compound, case, method, remark, result
Al(CH3)2Cl* + RuCl4* → Al(CH3)2Cl2* + RuCl3* on RuAl(100) (Al termination), -, harmonic transition-state theory on r2SCAN+rVV10//rev-vdW-DF2, "the same calculation in rev-vdW-DF2 missed its lab check on barriers; close to its periodic image, so may depend on the cell's size; further bonds break past the saddle", "log10 of the forward rate constant in s⁻¹ (200 °C, per site at unit coverages) 4.8; log10 of the forward rate constant in s⁻¹ (300 °C, per site at unit coverages) 6.0; log10 of the forward rate constant in s⁻¹ (400 °C, per site at unit coverages) 6.9"
reaction H2* + F* → HF* + H* on Ru(0001) precovered with 5.9 I per nm², 1.02 nm² cell, harmonic transition-state theory on optB88-vdW//rev-vdW-DF2, "the same calculation in rev-vdW-DF2 missed its lab check on clean surfaces' barriers; the barrier may be too high, as the path starts above the reactants' lowest state", "log10 of the forward rate constant in s⁻¹ (200 °C, per site at unit coverages) 2.7; log10 of the forward rate constant in s⁻¹ (300 °C, per site at unit coverages) 4.3; log10 of the forward rate constant in s⁻¹ (400 °C, per site at unit coverages) 5.5; log10 of the backward rate constant in s⁻¹ (300 °C, per site at unit coverages) 7.3"
"Al–CH3CH(CH2)CH3 bond cleavage, Al(CH3CH(CH2)CH3)* → Al* + CH3CH(CH2)CH3*, on Al/Co-terminated CoAl (110)", -, harmonic transition-state theory on RPBE//rev-vdW-DF2, -, "log10 of the forward rate constant in s⁻¹ (200 °C) -6.1; log10 of the forward rate constant in s⁻¹ (300 °C) -2.9; log10 of the forward rate constant in s⁻¹ (400 °C) -0.7; log10 of the backward rate constant in s⁻¹ (300 °C, per site at unit coverages) 6.6"
dissociation of adsorbed SiHBr into adsorbed SiBr and H on Mo(321), -, harmonic transition-state theory on r2SCAN+rVV10//rev-vdW-DF2, "the same calculation in rev-vdW-DF2 missed its lab check on barriers; the path may rise further; only an estimate, as no saddle converged", "log10 of the forward rate constant in s⁻¹ (200 °C) 9.3; log10 of the forward rate constant in s⁻¹ (300 °C) 10.1; log10 of the forward rate constant in s⁻¹ (400 °C) 10.6; log10 of the backward rate constant in s⁻¹ (300 °C, per site at unit coverages) 13.1"
surface step cyclo[CCHCHCHCHCH]* → cyclo[CCCHCHCHCH]* + H* on the Si-terminated C54-TiSi2(111) surface, -, harmonic transition-state theory on RPBE//rev-vdW-DF2, -, "log10 of the forward rate constant in s⁻¹ (200 °C) 0.7; log10 of the forward rate constant in s⁻¹ (300 °C) 2.8; log10 of the forward rate constant in s⁻¹ (400 °C) 4.3; log10 of the backward rate constant in s⁻¹ (300 °C, per site at unit coverages) 2.8"
surface step NiCl* + H* → Ni* + HCl* over Si-terminated NiSi2(111), -, harmonic transition-state theory on RPBE//rev-vdW-DF2, "the path may rise further; only an estimate, as no saddle converged", "log10 of the forward rate constant in s⁻¹ (200 °C, per site at unit coverages) 1.4; log10 of the forward rate constant in s⁻¹ (300 °C, per site at unit coverages) 3.5; log10 of the forward rate constant in s⁻¹ (400 °C, per site at unit coverages) 5.0; log10 of the backward rate constant in s⁻¹ (300 °C, per site at unit coverages) 10.7"
the reaction ScCp2Cl* + H* → ScCp2* + HCl* on Al/Sc-terminated Al3Sc(111), -, harmonic transition-state theory on optB88-vdW//rev-vdW-DF2, "the same calculation in rev-vdW-DF2 missed its lab check on barriers; probably too high; no saddle, and the path may rise further", "log10 of the forward rate constant in s⁻¹ (200 °C, per site at unit coverages) -8.3; log10 of the forward rate constant in s⁻¹ (300 °C, per site at unit coverages) -4.3; log10 of the forward rate constant in s⁻¹ (400 °C, per site at unit coverages) -1.5; log10 of the backward rate constant in s⁻¹ (300 °C, per site at unit coverages) 11.4"
the reaction SiCH2CHCH2* → CH2CHCH2* + Si* on Si-terminated IrSi(011) (axes b < a < c), -, harmonic transition-state theory on rev-vdW-DF2, "this method missed its lab check on barriers; only an estimate, as no saddle converged", "log10 of the forward rate constant in s⁻¹ (200 °C) 9.6; log10 of the forward rate constant in s⁻¹ (300 °C) 10.5; log10 of the forward rate constant in s⁻¹ (400 °C) 11.1; log10 of the backward rate constant in s⁻¹ (300 °C, per site at unit coverages) 9.9"
the reaction CH3NC(CH2)NCH3* → CH3NC(CH2)NCH2* + H* on Si-terminated MnP-type RhSi(011) (axes b < a < c), -, harmonic transition-state theory on optB88-vdW//rev-vdW-DF2, the same calculation in rev-vdW-DF2 missed its lab check on barriers, "log10 of the forward rate constant in s⁻¹ (200 °C) 2.5; log10 of the forward rate constant in s⁻¹ (300 °C) 4.2; log10 of the forward rate constant in s⁻¹ (400 °C) 5.4; log10 of the backward rate constant in s⁻¹ (300 °C, per site at unit coverages) 9.2"
reaction Ir(hfac)(CO)* → Ir(hfac)* + CO* on Ir(211), hfac: hexafluoroacetylacetonate, harmonic transition-state theory on rev-vdW-DF2, this method missed its lab check on barriers, "log10 of the forward rate constant in s⁻¹ (200 °C) 11.1; log10 of the forward rate constant in s⁻¹ (300 °C) 11.5; log10 of the forward rate constant in s⁻¹ (400 °C) 11.9; log10 of the backward rate constant in s⁻¹ (300 °C, per site at unit coverages) 8.2"
the reaction AlH(CH3)I* → AlHI* + CH3* on Al-terminated θ-CuAl2(001), -, harmonic transition-state theory on RPBE//rev-vdW-DF2, -, "log10 of the forward rate constant in s⁻¹ (200 °C) 5.1; log10 of the forward rate constant in s⁻¹ (300 °C) 6.3; log10 of the forward rate constant in s⁻¹ (400 °C) 7.1; log10 of the backward rate constant in s⁻¹ (300 °C, per site at unit coverages) 8.6; log10 of the reaction probability per collision from the gas (300 °C) -0.9"
reaction NiCl2* + SiCl3* → NiCl* + SiCl4* on Ni-terminated δ-Ni2Si(100) (axes b < a < c), -, harmonic transition-state theory on r2SCAN+rVV10//rev-vdW-DF2, the same calculation in rev-vdW-DF2 missed its lab check on barriers; further bonds break past the saddle, "log10 of the forward rate constant in s⁻¹ (200 °C, per site at unit coverages) -1.9; log10 of the forward rate constant in s⁻¹ (300 °C, per site at unit coverages) 0.7; log10 of the forward rate constant in s⁻¹ (400 °C, per site at unit coverages) 2.5; log10 of the backward rate constant in s⁻¹ (300 °C, per site at unit coverages) 9.2"